* non-crystalline SiOₓ of composition x = 1.5 (Si44O66 cell), reaction Si-Si + HF → Si-F + H-Si of one molecule with one Si-Si bond, at one 2.37 Å bond picked for a low product, with the attacked Si bonded to 3 O and 1 Si, and the leaving Si to 2 O and 2 Si at angles of 99°, 109° and 117° to the bond: r²SCAN on r²SCAN+rVV10 geometries (remark: the same calculation in r2SCAN+rVV10 missed its lab check on reaction energies; the glass is a bond-switching model) energy of reaction from the separated gas molecule and glass, negative when energetically favored -1.81 eV
* zinc-blende silicon carbide, Si_i center, 3C polytype, charge +1, spin 1/2, about Cs symmetry, nucleus: C with 4 Si at 1.89 to 1.91 Å, 2.68 Å from the atom with the most spin, mean of 2 alike: HSE06 (remark: this charge is never the stable one; the state is in doubt) ¹³C hyperfine A-tensor eigenvalue closest to zero 16.4 MHz, A(¹³C) principal value (second largest in magnitude) 16.9 MHz, ¹³C hyperfine tensor eigenvalue with the largest absolute value 27.5 MHz, core-polarization correction to the ¹³C Fermi-contact hyperfine coupling -2.89 MHz
* XeF2 adsorbed on a free monolayer of h-BN, coverage 0.74 per nm², intact: rev-vdW-DF2//r²SCAN+rVV10 (remark: not checked against measurements; at best metastable, as a reacted form is lower in r2SCAN+rVV10) E_ads (negative for stable adsorption) -0.23 eV
* BH2Cl adsorbed on the W (110) facet: RPBE//rev-vdW-DF2 (remark: the same calculation in rev-vdW-DF2 missed its lab check) adsorption energy (negative values indicate binding) -2.13 eV, energy of formation from BH3(g), HCl(g) and H2(g) -3.01 eV
* layered hexagonal phase of GaN with an indium cation fraction of 33.3%, constrained to stay flat, stress-free, Ga32In16N48 SQS supercell, one configuration: HSE06 on r²SCAN+rVV10 geometries (remark: not checked against measurements) energy relative to the wurtzite phase 428.8 meV per formula unit
* clean Si(001)-2×1, band of the Si-C stretch of CH3 bonded to Si (mixed with the wag of SiH2 bonded to C and Ge; one mode per cell) at the reacting site after the step SiH3CH3(g) → SiH2CH3* + H* (at neighbouring atoms of two dimers in one row (bare Ge and bare Ge)), 2.4 nm² cell: PBEsol (remark: not checked against measurements; the product may have lower forms) integrated IR absorption intensity per cell, polarised along the surface normal 6.1 km/mol
* vinyltrimethylsilane adsorbed on hydroxylated α-Al2O3(0001), with 15.3 bridging OH per nm², coverage 0.73 per nm², intact: ωB97M-V//r²SCAN+rVV10 (remark: not checked against measurements) E_ads (negative for stable adsorption) -0.62 eV
* MoO2(NH)Cl* → MoO2Cl* + NH* on the Mo/N-terminated β-Mo2N(001) surface: r²SCAN+rVV10//rev-vdW-DF2 (remark: the same calculation in rev-vdW-DF2 missed its lab check; the program warned about an electronic state) transition-state energy relative to the adsorbed reactant 1.16 eV
* gaseous Ta(NtBu)(NEt2)3⁻, doublet, anion of: (tert-butylimido)tris(diethylamido)tantalum (TBTDET): ωB97X-D3(BJ) (remark: the ion is at best metastable) stockholder (Hirshfeld) charge on Ta 0.56 e, Hirshfeld charge on the NtBu ligand -0.53 e, least positive Hirshfeld charge on one diethylamido ligand -0.38 e, most positive Hirshfeld charge on one diethylamido ligand -0.30 e, Hirshfeld spin density on Ta 0.76, Hirshfeld ρ_spin(NtBu) 0.02
* homogeneous gas-phase protolytic reaction between SiCl(CH3)3 and N2H4 producing SiCl(CH3)2(NHNH2) and CH4: transition-state theory with Eckart tunneling on CCSD(T)//ωB97X-D3(BJ) (remark: the same calculation in ωB97M-V missed its lab check on rates) log₁₀[k_∞(100 °C)/(cm³ molec⁻¹ s⁻¹)] -45.6, log₁₀[k_∞(200 °C)/(cm³ molec⁻¹ s⁻¹)] -39.2, log₁₀[k_∞(300 °C)/(cm³ molec⁻¹ s⁻¹)] -34.9, log₁₀[k_∞(400 °C)/(cm³ molec⁻¹ s⁻¹)] -31.8
* bond scission of adsorbed CCHCHCHCC that gives CCHCCHCC* and H* on ruthenium (10-15): harmonic transition-state theory on rev-vdW-DF2 (remark: this method missed its lab check on barriers; the barrier may be far too high, as the path may not begin at the reactant's lowest pose) log10 of the rate constant of the forward reaction in s⁻¹ at 200 °C -0.7, log10 of the rate constant of the forward reaction in s⁻¹ at 300 °C 1.8, log10 of the rate constant of the forward reaction in s⁻¹ at 400 °C 3.5, log₁₀(k_−1/s⁻¹), reverse step, per site with θ = 1 for each reacting adsorbate, T = 300 °C 4.6
* bare TiN(100), O atom (bonded to 2 O) of intact adsorbed O3, coverage 0.86 per nm²: RPBE ΔSCF on r²SCAN+rVV10 geometries (remark: not checked against measurements; at best metastable, as a reacted form is lower) core-level O 1s binding-energy shift (relative to O bonded to 2 O in gaseous O3, after adding the adsorbate-free surface's work function) -11.60 eV
* gas-phase dissociative electron attachment e⁻ + Sn(acac) → Sn + acac⁻, acac: acetylacetonato: r²SCAN-D4//ωB97X-D3(BJ) (remark: not checked against measurements; an atom's spin-orbit lowering may be too small) minimum energy thermochemically required for the reaction at 0 K 0.91 eV
* gas-phase oxidative addition MoCp2 + SiH2Cl2 → Mo(SiH2Cl)Cp2Cl: ωB97X-D3(BJ) (remark: spin-contaminated) activation entropy at 298 K and 1 bar relative to the separated reactants on the singlet surface -189.8 J/(mol K), zero-point energy of the singlet transition state relative to the separated reactants 5.3 kJ/mol
* interstitial Mg atom in fluorinated silicate glass (SiOF) containing 7% F, charge state q = +2, electron chemical potential at midgap, average over the cells' most stable sites: DD-PBE0 on r²SCAN geometries (remark: not checked against measurements; the glass is a bond-switching model) solution energy relative to a free Mg atom -2.87 eV
* substrate-free ZrO2 film 6 cation layers thick, cut parallel to the (110) plane of the tetragonal P42/nmc crystal, indices w.r.t. 3.6×3.6×5.2 Å cell, O swapped for 2 F on both sides, 1× per side per 26 Å²: HSE06 on r²SCAN+rVV10 geometries (remark: not checked against measurements) energy of the uncleaved crystal above the bulk monoclinic phase (space group P21/c) 95.3 meV per cation
* (Zn, Ta)-codoped w-AlN with Zn on 33.3% and Ta on 16.7% of cation sites, single-domain, fully relaxed Al24Zn16Ta8N48 supercell, one special quasi-random structure: HSE06 (remark: not checked against measurements; linear only in small strains) second-order elastic constant C11 295 GPa, second-order elastic constant C12 130 GPa, second-order elastic constant C13 103 GPa, second-order elastic constant C33 202 GPa, second-order elastic constant C44 83 GPa
* the reaction Si2H6* → SiH3SiH2* + H* on Si-terminated tetragonal MoSi2(112) precovered with 4.0 N(CH3)2 per nm², 1.24 nm² cell: optB88-vdW//rev-vdW-DF2 (remark: the same calculation in rev-vdW-DF2 missed its lab check on clean surfaces' barriers; the barrier may be too high, as the path starts above the reactants' lowest state; the saddle is mainly another motion than the bond's breaking; it binds differently on the clean surface) transition-state energy relative to that on the clean surface, both referenced to the gas phase 0.60 eV
* cubic CrGa4 in #229, structure optimized with r2SCAN: r²SCAN + SOC + Boltzmann transport with a constant mean free path (remark: the same calculation in r2SCAN missed its lab check; the mean Hall coefficient's sign depends on the scattering that is assumed; may not be converged) low-field ordinary Hall constant at 295 K (positive if hole-like) 51.0 ×10⁻¹⁰ m³/C
* cubic silver in #225, unsupported 4.98-nm-thick nanosheet with (111) faces, made, thickness of 21 atomic planes: RPBE on rescaled r²SCAN geometries (remark: this method missed its lab check on elements' work functions) WF 4.16 eV
* amorphous TiO2 (4.1 OH/nm²) after the reaction O-H* + Ru(PhEt)(Et-chd) → O-Ru(PhEt)(Et-chd·H)*, reaction Ru(PhEt)(Et-chd·H)* + H2 → Ru(Et-chd·H)(H2)* + PhEt (with the co-reactant's H-H bond parted), surface cell area 1.46 nm²: HSE06-D3(BJ)//r²SCAN+rVV10 (remark: not checked against measurements; one patch of a glass that a learned potential made; the precursor's own reaction is doubtful) energy of the separated products relative to the separated reactants 0.97 eV
* clean (100) face of TiN versus amorphous Si3N4 carrying 4.3 NH2 and 4.3 NH groups per square nanometer, initial uptake of bis(ethylcyclopentadienyl)ruthenium after the inhibitor HCOOH (100 Pa; a full layer wherever it stays), precursor gas at 10 Pa: transition-state theory on r²SCAN+rVV10 (no better than guessing on published processes) (remark: this method missed its lab check on sticking probabilities; first steps on ideal surfaces, not a film's selectivity; one patch of a glass that a learned potential made; the slab has a lower form; this approach missed its lab check on selectivity; uptake on TiN(100) may be too low) log10(rate on TiN(100) / rate on Si3N4) at 150 °C -13.7, log10(rate on TiN(100) / rate on Si3N4) at 250 °C -11.1, log10(rate on TiN(100) / rate on Si3N4) at 350 °C -9.3
* zinc-blende boron arsenide, La_B center: r²SCAN number of unpaired electrons (q = +1) 1, number of unpaired electrons (q = 0) 0.0, La local moment for q = +1 (PAW sphere) 0.05 μB
* bixbyite yttrium oxide, Ge_Y-N_O complex, q = 0, point group C1: PBEsol at r²SCAN's lattice (remark: the defect has a further local mode, which wasn't calculated) bond length r(N–Ge) in the defect centre 1.836 Å